| formula | symmetry | case | method | E_f [eV atom⁻¹] |
|---|---|---|---|---|
| TlHf3C | #221 | - | r²SCAN+rVV10 | -0.44 |
| LiAsO3 | #161 | spin polarization neglected | HSE06+D3 | -1.58 |
| SrI4 | C2/m | - | r2SCAN | -1.13 |
| AlGeO3 | #162 | - | r2SCAN | -2.46 |